DFT results

We ran r²SCAN on self-trapped holes (a peroxide at charge +2) in amorphous InGaZnO4 of low density (5.24 g/cm³) (charge +2, as a peroxide ion, with O bonded to Ga at 1.96 Å, Zn at 2.05 Å, and O bonded to Ga at 1.95 Å, Zn at 2.13 Å, Zn at 2.15 Å) (remark: a learned potential made the glass; the holes would rather be in the valence band) and found that its bond length d(O-O) is 1.496 angstrom, its harmonic frequency of the defect's highest localized mode with the host clamped is 828 cm^-1 and its mean Bader atomic charge Q_B of the specified O atoms is -0.72 e.
When an O2_i molecule in a-In-Ga-Zn-O at an In:Ga:Zn atomic ratio of 4:2:3 (charge 0, as a triplet O2 molecule, with O bonded to no metal, and O bonded to In at 2.59 Å) is calculated with r²SCAN (remark: a learned potential made the glass), the bond length d(O-O) is 1.213 angstrom, the harmonic frequency of the defect's highest localized mode with the host clamped is 1498 cm^-1 and the mean Bader atomic charge Q_B of the specified O atoms is -0.08 e.
We ran r²SCAN on an O2_i molecule in a-In-Ga-Zn-O at an In:Ga:Zn atomic ratio of 5:1:6 (charge 0, as a triplet O2 molecule, with O bonded to no metal, and O bonded to In at 2.60 Å) (remark: a learned potential made the glass) and found that its bond length d(O-O) is 1.209 angstrom, its harmonic frequency of the defect's highest localized mode with the host clamped is 1528 cm^-1 and its mean Bader atomic charge Q_B of the specified O atoms is -0.08 e.